First-principles data

At the r²SCAN level, a neutral strontium-site vacancy in Sr₂GeAs₄ (No. 122) shows a change of the net moment by a vacancy of 0.00 μB.

According to r²SCAN, a neutral oxygen-site vacancy in Ba₂LaCu₂TaO₉ (No. 123) has a change of the net moment by a vacancy of 0.00 μB.

At the r2SCAN+rVV10 level, a neutral tellurium-site vacancy in BaCa₄Te₅ (No. 12) shows a change of the net moment by a vacancy of 0.00 μB.

According to r²SCAN, a neutral oxygen-site vacancy in Bi₃Pd₃O₁₁ (No. 201) has a change of the net moment by a vacancy of -1.07 μB.

At the r²SCAN level, a neutral Ti vacancy in TiNiRh2 (Cmcm) shows a change of the net moment by a vacancy of 1.6 μB.

At the r²SCAN level, a neutral nitrogen-site vacancy in CaThN₂ (No. 141) shows a change of the net moment by a vacancy of 0.00 μB.

At the r2SCAN+rVV10 level, a neutral bismuth-site vacancy in Bi₃OTe₃ (No. 176) shows a change of the net moment by a vacancy of 0.00 μB.

At the r²SCAN level, a neutral nitrogen-site vacancy in Ba₉Ge₃N₁₀ (No. 176) shows a change of the net moment by a vacancy of 0.00 μB.

At the r²SCAN level, a neutral titanium-site vacancy in Ti₈Ru₁₃Ge₇ (No. 8) shows a change of the net moment by a vacancy of 3 μB.

At the r²SCAN level, a neutral copper-site vacancy in chalcopyrite CuFeS₂ shows a change of the net moment by a vacancy of 0.00 μB.

At the r2SCAN+rVV10 level, a neutral S vacancy in Ca2TeS (R-3m) shows a change of the net moment by a vacancy of 0.00 μB.

According to r²SCAN, a neutral sulfur-site vacancy in K₁₂BaY₁₃SbS₂₅ (No. 1) has a change of the net moment by a vacancy of 0.00 μB.

At the r²SCAN level, a neutral oxygen-site vacancy in Zr₃GeO₈ (No. 42) shows a change of the net moment by a vacancy of 0.00 μB.

According to r²SCAN, a neutral oxygen-site vacancy in TlSrVO₅ (No. 15) has a change of the net moment by a vacancy of 0.00 μB.

According to r2SCAN+rVV10, a neutral selenium-site vacancy in Ba₃Ge₄Se (No. 140) has a change of the net moment by a vacancy of 0.96 μB.

According to r²SCAN, a neutral oxygen-site vacancy in CsAlO(TeO₃) (No. 36) has a change of the net moment by a vacancy of 0.00 μB.